Calculated properties

AlB3N4 (11-20) (R3m, #160), t_film = 4.0 Å by DFT-HSE06 => ionization potential (IP) 6.08 eV
TlSe-type TlInTe2 (101), t_film = 5.4 Å by rev-vdW-DF2 => EA 4.16 eV
Y2PbTe4 (001) (C2/m, #12), t_film = 13.6 Å by DFT-PBEsol => average nearest-neighbour interatomic distance 3.003 Å, film thickness t from the outermost nuclear positions 12.23 Å, minimum interatomic distance 2.964 Å
Pt3Ni7 (C2/m, #12) by PBEsol+DMFT => largest screened d-shell local moment in the paramagnetic phase 0.341 μB, largest instantaneous d-shell moment m_inst 1.060 μB, QP mass enhancement 1.973
Y2ScGa6 (10-10) (P6/mmm, #191), t_film = 19.0 Å by HISS => density of states within about 0.2 eV of the Fermi energy 0.371 states/eV per atom
Li2BaSiSSe3 (Cm, #8), Sb at the Se position (Sb_Se) (site 1 of 2), 1 out of 12 by SOGGA => total spin moment m_s of the cell 0.998 μB, maximum local spin moment 0.242 μB
wurtzite-derived CdGeN2 (010), t_film = 3.4 Å by HSEsol+SOC => ionization potential (IP) 6.24 eV
Sc5C (R-3m, #166), O at the C position (O_C), 1 out of 4 by r2SCAN+D3(BJ)-ATM => ΔE_sub -5.12 eV